{"compound": "Mg3PtAu2", "space_group": "P4/mmm", "system": "(110) surface, 4.5 Å film", "method": "HSE06 hybrid DFT", "remark": "doubtful: it includes the strain energy of another functional's geometry", "surface energy σ [J/m2]": 1.00}
{"compound": "Rb₂PBr₅ (100) surface", "space_group": "I4mm", "system": "film thickness 19.3 Å", "method": "mBEEF", "remark": "doubtful: it includes the strain energy of another functional's geometry", "surface energy σ [J/m2]": 0.12}
{"compound": "Cs2TaBr6", "space_group": "P-3m1", "system": "(0001) surface, 12.5 Å film", "method": "MS0", "surface energy σ [J/m2]": 0.04}
{"compound": "InAs", "space_group": "P42/mnm", "system": "(001) surface, 10.8 Å film", "method": "DFT-LDA", "remark": "doubtful: it includes the strain energy of another functional's geometry", "surface energy σ [J/m2]": 0.59, "lab value": "InAs (F-43m): surface energy = 0.43 J/m² (single crystal, (110) face, indentation)"}
{"compound": "AuAg3", "space_group": "Cmcm", "system": "(110) surface, 9.9 Å film", "method": "HSE06 hybrid DFT", "remark": "doubtful: it includes the strain energy of another functional's geometry", "surface energy σ [J/m2]": 1.01}
{"compound": "CuInSn (101) surface", "space_group": "P4₂/mmc", "system": "film thickness 14.6 Å", "method": "HSE12", "remark": "doubtful: it includes the strain energy of another functional's geometry", "surface energy σ [J/m2]": 0.63}
{"compound": "SrAu₃Sn₂ (110) surface", "space_group": "C2/m", "system": "film thickness 9.2 Å", "method": "r2SCAN+SOC", "remark": "doubtful: it includes the strain energy of another functional's geometry", "surface energy σ [J/m2]": 0.63}
{"compound": "Mg₂Pd₃Sn (112̄0) surface", "space_group": "P3̄m1", "system": "film thickness 11.3 Å", "method": "HSE03", "remark": "doubtful: it includes the strain energy of another functional's geometry", "surface energy σ [J/m2]": 1.02}
{"compound": "BaMnP₂Se₈ (101̄0) surface", "space_group": "P3̄", "system": "film thickness 5.3 Å", "method": "r2SCAN meta-GGA", "surface energy σ [J/m2]": 0.29}
{"compound": "orthorhombic Pt₃Si (001) surface", "system": "film thickness 8.3 Å", "method": "PET-OMAD-S (machine-learned potential)", "surface energy σ [J/m2]": 1.91}
{"compound": "SrVO₃ (010) surface", "space_group": "P2₁/m", "system": "film thickness 4.0 Å", "method": "PET-OMat-S+D3(BJ) (machine-learned potential)", "surface energy σ [J/m2]": 0.77}
{"compound": "Mg₄Pt₂PdAu (101̄0) surface", "space_group": "R3̄m", "system": "film thickness 3.9 Å", "method": "BEEF-vdW", "remark": "doubtful: it includes the strain energy of another functional's geometry", "surface energy σ [J/m2]": 1.22}
{"compound": "SnN₂ (001) surface", "space_group": "Pa3̄", "system": "film thickness 7.6 Å", "method": "HSE06 hybrid DFT", "surface energy σ [J/m2]": 1.61}
{"compound": "Sc₄Rh₃Cu (110) surface", "space_group": "P4/mmm", "system": "film thickness 9.0 Å", "method": "r2SCAN+SOC", "remark": "doubtful: it includes the strain energy of another functional's geometry", "surface energy σ [J/m2]": 1.62}
{"compound": "NiCu₃ (110) surface", "space_group": "P4/mmm", "system": "film thickness 8.8 Å", "method": "mBEEF", "remark": "doubtful: it includes the strain energy of another functional's geometry", "surface energy σ [J/m2]": 1.68}
{"compound": "Ti₆GeSi₂ (101̄0) surface", "space_group": "P6̄2m", "system": "film thickness 5.9 Å", "method": "r2SCAN meta-GGA", "surface energy σ [J/m2]": 2.52}
{"compound": "LaAg2Al2", "space_group": "I4/mmm", "system": "(100) surface, 6.7 Å film", "method": "MACE-MPA-0 (machine-learned potential)", "surface energy σ [J/m2]": 0.98}
{"compound": "Ti2CoNi2Si4", "space_group": "P3m1", "system": "(11-20) surface, 5.8 Å film", "method": "HSE06 hybrid DFT", "remark": "doubtful: it includes the strain energy of another functional's geometry", "surface energy σ [J/m2]": 2.19}
{"compound": "Sc₄HfCu₅ (110) surface", "space_group": "P4/mmm", "system": "film thickness 9.0 Å", "method": "DFT (PBEsol)", "surface energy σ [J/m2]": 1.49}
{"compound": "Y₄Ir₂Pd (101̄1) surface", "space_group": "R3̄m", "system": "film thickness 4.1 Å", "method": "optB88-vdW", "remark": "doubtful: it includes the strain energy of another functional's geometry", "surface energy σ [J/m2]": 1.32}
{"compound": "Ba₂CaUO₆ (010) surface", "space_group": "P2₁/c", "system": "film thickness 6.1 Å", "method": "HSE06 hybrid DFT", "surface energy σ [J/m2]": 1.02}
{"compound": "PdGeBi (100) surface", "space_group": "C2/m", "system": "film thickness 8.8 Å", "method": "DFT (PBEsol)", "surface energy σ [J/m2]": 0.61}
{"compound": "NbIr₃ (0001) surface", "space_group": "P6₃/mmc", "system": "film thickness 8.9 Å", "method": "TM", "remark": "doubtful: it includes the strain energy of another functional's geometry", "surface energy σ [J/m2]": 3.18}
{"compound": "SrCaAg", "space_group": "C2/m", "system": "(001) surface, 14.5 Å film", "method": "r2SCAN+SOC", "surface energy σ [J/m2]": 0.56}